Calculated properties

LaAg2O4 [I41/a] / DFT-PBEsol / cell volume per atom 13.5 Å³/atom
monoclinic magnesium zinc selenide MgZn3Se4 [Pm] / DFT-PBEsol / cell volume per atom 23.3 Å³/atom
cubic NbHfSrNaO6 [F-43m] / DFT-PBEsol / cell volume per atom 13.1 Å³/atom
triclinic GaLiCl3Br [P1] / DFT (r2SCAN) / cell volume per atom 28.1 Å³/atom
Sn3HgZn3S7 [R3m] / DFT (r2SCAN) / cell volume per atom 26.0 Å³/atom
orthorhombic Ca4Pd3Zn intermetallic [Pmm2] / DFT (r2SCAN) / cell volume per atom 24.2 Å³/atom
rhombohedral Ni4Ca4Si3Ge [R3] / hybrid DFT (HSE06) / cell volume per atom 19.2 Å³/atom
hexagonal lanthanum iron germanide LaFe2Ge [P63/mmc] / DFT-PBEsol / cell volume per atom 18.4 Å³/atom